Computed values

## AlAuTa2 (110) in P4/mmm, no. 123, 8.1 Å film
r2SCAN results
DOS near EF (about ±0.2 eV): 0.481 states/eV per atom

## InNi5 (100) in Cmmm, no. 65, 3.6 Å film
LDA results
DOS near EF (about ±0.2 eV): 1.622 states/eV per atom
spin polarization around the Fermi energy: -61.40 %
maximum spin magnetic moment on a single atom: 0.524 μ_B

## Pb2Ti6O (10-10) in P-3m1, no. 164, 10.3 Å film
LDA results
DOS near EF (about ±0.2 eV): 1.196 states/eV per atom

## La3Mn2N5 in Immm
BEEF-vdW results
remark: not the ground state
DOS near EF (about ±0.2 eV): 0.513 states/eV per atom
spin polarization around the Fermi energy: 52.83 %
maximum spin magnetic moment on a single atom: 2.154 μ_B

## Hf2NiSi2 in P4/mbm, (100) surface, 12.3 Å film
HISS results
DOS near EF (about ±0.2 eV): 0.269 states/eV per atom

## Mo2Nb (10-10) in P-3m1, no. 164, 15.5 Å film
LDA results
DOS near EF (about ±0.2 eV): 0.711 states/eV per atom

## Ca2MgIn6, (10-10) film, about 11 Å thick (on the ordered crystal's own axes), with Al for the outermost In
PBEsol results
DOS near EF (about ±0.2 eV): 0.401 states/eV per atom

## Pt2MgSrSi2 (11-20) in P-3m1, no. 164, 8.5 Å film
r2SCAN+D3(BJ)-ATM+SOC results
remark: doubtful
DOS near EF (about ±0.2 eV): 0.239 states/eV per atom